rev-vdW-DF2 predicts that SnHfReS6 [P3m1] has a total magnetic moment per atom of 0.09 Bohr magnetons per atom.
DFT-PBEsol gives Sc4CoAg3 [P4/mmm] (+3.6% uniaxial strain along [001], other dimensions held) a total magnetic moment per atom of 0.05 Bohr magnetons per atom.
DFT-PBEsol gives RuInO₄ [No. 14] (-1.5% (001) biaxial strain) a total magnetic moment per atom of 0.14 Bohr magnetons per atom.
DFT-HSE06 gives Ti₂Si₂O₇ [No. 12] (uniaxially strained by +2.25% along [010]) a total magnetic moment per atom of 0.18 Bohr magnetons per atom.
HSEsol predicts that rutile vanadium dioxide [No. 136] (uniaxially strained by +1.5% along [110]) has a total magnetic moment per atom of 0.33 Bohr magnetons per atom.
DFT-HSE06 gives barium vanadium sulfide [No. 36] a total magnetic moment per atom of 0.20 Bohr magnetons per atom.
DFT-HSE06 gives Gd₂S₂Te [No. 164] a total magnetic moment per atom of 2.80 Bohr magnetons per atom.
LDA+U predicts that C4H16Cl4FeN2 [P21/c] has a total magnetic moment per atom of 0.15 Bohr magnetons per atom.
DFT-r2SCAN predicts that Fe₃Pb [No. 194] (in the Fe₃Sn lattice) has a total magnetic moment per atom of 1.98 Bohr magnetons per atom.
DFT-PBEsol predicts that CoGa2S4 [I-4] (spins up-up-down) has a total magnetic moment per atom of 0.14 Bohr magnetons per atom.
DFT-HSE06 predicts that V₂AgO₆ [No. 2] (pressurized to 2 GPa) (remark: doubtful: the run may have ended in a false, metastable or unconverged electronic or spin state) has a total magnetic moment per atom of 0.04 Bohr magnetons per atom.
DFT-PBEsol predicts that CoAu₅In₂ [No. 25] has a total magnetic moment per atom of 0.17 Bohr magnetons per atom.
optB86b-vdW predicts that Pt₇Ni [No. 225] (uniaxially strained by -3% along [111]) has a total magnetic moment per atom of 0.20 Bohr magnetons per atom.
DFT-HSE06 predicts that TlCdCrI₆ [No. 149] has a total magnetic moment per atom of 0.33 Bohr magnetons per atom.
DFT-PBEsol predicts that antifluorite potassium hexachlororhenate(IV) [No. 225] (ε = +3% along [001], all other strain components zero) (remark: not the ground state) has a total magnetic moment per atom of 0.33 Bohr magnetons per atom.
DFT-PBEsol gives GdAg2Zn [C2/c] a total magnetic moment per atom of 1.78 Bohr magnetons per atom.